Computed values

AgMgAlCl6 [P-31c, trigonal] | r2SCAN | valence-band hole effective mass within the ab plane 1.7 m0 | c-axis hole mass m_h,c 1.1 m0
Cu5AlGe [P4/mmm, tetragonal] | r2SCAN | bandwidth of hyperbolic dispersion 0.00 eV | average interband contribution to Im(ε) in the 800–2500 nm range 21
V15Pt [Pm-3m, cubic] | r2SCAN | E_f -0.15 eV/atom
PrMoO4Br [P-1] | r2SCAN (remark: 4f levels left out) | energy above the convex hull 9 meV per atom | theoretical density 4.66 g cm⁻³
Ca2Ag3Sn2 [C2/m, monoclinic] | r2SCAN | reflectivity (450 nm) 53 % | reflectivity (550 nm) 58 % | reflectivity (633 nm) 58 % | reflectivity (650 nm) 58 %
CrFeRh4Ga2 [P4/mmm, tetragonal] | r2SCAN | Cr-3d N(E_F) per eV per Cr atom 0.86 | Fe-3d N(E_F) per eV per Fe atom 0.040 | Rh-4d N(E_F) per eV per Rh atom 0.20 | Ga-4s N(E_F) per eV per Ga atom 0.006 | Ga-4p N(E_F) per eV per Ga atom 0.078
CuAu4Zn7 [P-1] | r2SCAN | density of states at the Fermi energy 0.22 per eV per atom
Zn3Sb4O6F6 [I-43m] | r2SCAN | unsigned quadrupole coupling constant (QCC) of Sb 507 MHz | highest-frequency Sb NQR line 152 MHz | electric field gradient V_zz at O 9.53 ×10²¹ V/m² | O-site field-gradient asymmetry parameter 0.80 | unsigned quadrupole coupling constant (QCC) of O 5.90 MHz | highest-frequency O NQR line 1.61 MHz